{"compound": "orthorhombic AuGa₃ intermetallic", "space_group": "Amm2, No. 38", "system": "+3% (001) biaxial strain", "method": "PET-OMat-S (machine-learned potential)", "cell volume per atom [Å³/atom]": 19.3}
{"compound": "rhombohedral gallium aluminum phosphide GaAlP₂", "space_group": "R3m, No. 160", "system": "-3.6% equibiaxial strain in (0001), other strain components zero", "method": "LDA", "ΔE vs. the undeformed cell [meV/atom]": 38.91, "average of the two in-plane principal stresses (tension taken as positive) [GPa]": -9.393}
{"compound": "hexagonal MgCu₂ intermetallic", "space_group": "P6/mmm, No. 191", "system": "at the lattice parameters of LaCu₂", "method": "rSCAN", "electronic density of states near the Fermi level (within about 0.2 eV) [states/eV per atom]": 0.347, "average band velocity magnitude at E_F [10⁵ m/s]": 10.06}
{"compound": "trigonal CdPbSSe", "space_group": "P3m1, No. 156", "system": "-1% uniaxial strain parallel to [11-20]", "method": "PBEsol", "cell volume per atom [Å³/atom]": 24.5}